Calculated properties

mBEEF gives an I dopant on a Cl site (site 1 of 2) in Bi2STeCl2 [P3m1, trigonal] (1 in 8) (remark: doubtful: it includes the strain energy of another functional's geometry) an energy of substitution of 0.79 eV.

DFT (r2SCAN) gives the (110) surface of Au2AgZn [P4/mmm] (6.3 Å film) a nearest-neighbor distance averaged over all atoms of 2.698 Å, a vertical distance between the film's topmost and bottommost nuclei of 4.535 Å and a closest atom–atom distance of 2.608 Å.

DFT (PBEsol) gives Cd substituting for Zn in La13Zn2 [P-1] (1 in 4) a DOS near E_F (about ±0.4 eV) of 1.374 states/eV per atom.

SevenNet-l3i5 (machine-learned potential) gives Ta2RuSi2 [C2/m, monoclinic] (remark: without LO-TO splitting) a highest Γ-point phonon frequency of 489 cm-1.

DFT (r2SCAN) gives Ca6CoNiMn2O12 [R32, rhombohedral] (remark: not the ground state) a density of 4.338 g/cm³, a nearest-neighbor distance averaged over all atoms of 2.044 Å, a lattice parameter a of 9.126 Å, a lattice constant c of 10.51 Å, a mean separation ⟨d⟩ between cobalt and its 6 closest neighbors of 2.126 Å and a mean separation ⟨d⟩ between nickel and its 6 closest neighbors of 2.127 Å.

HSEsol gives a neutral native Y interstitial in YCuIn5 [P4/mmm, tetragonal] (28-atom cell) a DOS near E_F (about ±0.4 eV) of 0.327 states/eV per atom.

N12 predicts that the (10-10) surface of Y2Ni3Cu [P63/mmc] (8.8 Å film) has a DOS near E_F (about ±0.2 eV) of 0.700 states/eV per atom.

hybrid DFT (HSE06) gives Cd2TaNbO7 [Cm, monoclinic] a strong-absorption onset (α = 10 μm⁻¹) of 5.250 eV, a reflectance at 589 nm of 10.12 %, a refractive index at 589 nm of 1.933, an extinction coefficient k at 589 nm of 0.000, a refractive index at 193 nm of 2.391 and an extinction coefficient k at 193 nm of 0.661.

HSE12s predicts that the Cs5HF4 (110) surface [I4/m, tetragonal] (13.4 Å film) has a calculated minimum direct band gap of 3.745 eV.

hybrid DFT (HSE06) predicts that InNiBi [F-43m, cubic] has a calculated E_gap of 0.00 eV.

DFT (r2SCAN) gives a neutral Mo monovacancy (next to 5 Al and 9 Mo) in Mo4Al3 [I4/mmm, tetragonal] (35-atom cell, Al-rich) an E_form of 1.80 eV.

DFT (PBEsol) gives HfZr2Ag [P4/mmm, tetragonal] a ΔE_f of -0.10 eV per atom.

DFT (PBEsol) predicts that the (001) surface of BaSnF6 [Fm-3m] (13.6 Å film) has a CBM depth below vacuum of 3.53 eV.

DFT (r2SCAN) gives a Br dopant on a Te site (site 6 of 6) in HfMo3Se2Te6 [P3m1, trigonal] (1 in 24) a DOS near E_F (about ±0.4 eV) of 0.209 states/eV per atom.

DFT (PBEsol) gives Ni7Li5 [Pmm2, orthorhombic] a volume per atom of 11.2 Å3/atom.

DFT (PBEsol) gives the Zr5RhZn4 (110) surface [P4/mmm, tetragonal] (4.7 Å film) a γ_surf of 1.87 J/m².

PET-MAD-S 1.6+D3(BJ) (machine-learned potential) predicts that Sr2ZnNBi [P21/m] has a lowest zone-center optical phonon frequency (negative if imaginary) of 49.48 cm-1.

PET-OMat-S (machine-learned potential) predicts that neutral N at an interstitial site in Ag3In4Sn [P3m1, trigonal] (32-atom cell, from the pure elements) has an E_form of 1.35 eV.

DFT (r2SCAN) predicts that the AlBN2 (11-20) surface [R3m, rhombohedral] (5.7 Å film) has a γ_surf of 0.86 J/m².

mBEEF predicts that YZnAl [P-62m, hexagonal] has a DOS near E_F (about ±0.4 eV) of 0.428 states/eV per atom.

TM predicts that Cu2ZnSiSSe3 [Cm] has an electron effective mass m* of 0.14 m_e.

DFT (r2SCAN) gives a Zn dopant on an Au site in V2MoAu [P4/mmm, tetragonal] (1 in 8) a DOS near E_F (about ±0.4 eV) of 1.010 states/eV per atom.

r²SCAN+rVV10 gives a Bi dopant on a Ti site in HfTiSe3Te [P21/m, monoclinic] (1 in 4) (remark: doubtful: it includes the strain energy of another functional's geometry) an energy of substitution of 3.21 eV.

PET-OMat-S (machine-learned potential) predicts that a neutral Li monovacancy in LiZn2GaO4 [I-42m, tetragonal] (32-atom cell, from the pure elements) has an E_form of 4.72 eV.